rhombohedral Cs₃Au₃Sb₂ (space group R3̄m, No. 166) / DD-r2SCANH with spin-orbit coupling / excess of the smallest direct bandgap over the fundamental bandgap at the DD-r2SCANH level: 0.22 eV